Computed values

Compound & Symmetry & Case & Functional & Remark & Result & lab value \\
\hline
Li2SeCl6 & P1 & gap: HSE06, wavelength: 589, thickness: 500 & r²SCAN+rVV10 with independent particles and HSE06's gap, where absorption reaches 1 per μm & by direct transitions alone, 0.15 eV above the indirect gap & absorption onset (α = 1 μm⁻¹) 3.66 eV & - \\
hexagonal RbInO2 & P6_3/mmc, No. 194 & - & r²SCAN+rVV10 & - & calculated density 6.30 g cm⁻³; ΔE vs. competing phases -73 meV/atom; cohesive energy of the solid 4.09 eV per atom & - \\
chalcopyrite ZnSnAs2 & I-42d, No. 122 & - & r²SCAN+rVV10 & - & theoretical lowest direct bandgap 0.37 eV & band gap = 0.73 eV \\
rhombohedral Mn2Cr2Te5 & R-3m, No. 166 & - & r²SCAN+rVV10 & the magnetic order is undecided & total magnetic moment per atom 0.0 μ_B/atom & - \\
hexagonal Sc2CSb & P6_3/mmc, No. 194 & - & a learned potential, at 300 K with vibrations, on a structure that the potential relaxed and DFT didn't & - & vibrationally corrected equilibrium volume at room temperature (machine learning interatomic potential) 17.84 Å3/atom & - \\
orthorhombic K2ZnO2 & Ibam, No. 72 & - & r²SCAN+rVV10 & - & total magnetic moment per atom 0.0 μ_B/atom & - \\
trigonal Li3YBi2Se2S4 & P-3m1, No. 164 & - & G0W0 with spin-orbit coupling & - & theoretical bandgap 1.5 eV & - \\
LaPdSb & P63mc & - & DFT-PBEsol & - & total magnetic moment per atom 0.0 μ_B/atom & - \\
hexagonal KYCdTe3 & P6_3mc, No. 186 & - & r²SCAN+rVV10 & - & total magnetic moment per atom 0.0 μ_B/atom & - \\
LiAl2Se3I & Cm & - & DFT-PBEsol & - & total magnetic moment per atom 0.0 μ_B/atom & - \\
triclinic Lu2(NO2)Cl5 & P1, No. 1 & - & DFT-HSE06 & - & theoretical lowest direct bandgap 4.66 eV & - \\
Zn(ClO4)2 & P21/c & - & r²SCAN+rVV10 & - & calculated density 3.14 g cm⁻³; ΔE vs. competing phases 162 meV/atom; cohesive energy of the solid 2.74 eV per atom & - \\
tetragonal Li2MgSnTe4 & I-4, No. 82 & - & DFT-r2SCAN & - & minimum direct band gap in r2SCAN (starting point of the model) 1.76 eV & - \\
cubic Sc3AlB & Pm-3m, No. 221 & - & DFT-r2SCAN & - & volume per atom 20 Å3/atom & - \\
tetragonal LiBaBiTe & I4/mmm, No. 139 & - & r²SCAN+rVV10 & - & lowest optical phonon frequency at Γ -73 cm-1; highest zone-centre vibrational wavenumber excluding the longitudinal-optical (LO) shift 350 cm-1 & - \\
Ba2HfS4 & I4/mmm & - & r²SCAN+rVV10 with independent particles and HSE06's gap, at long wavelengths & - & static birefringence Δn (IPA) 0.031; long-wavelength refractive index (IPA) 2.47 & - \\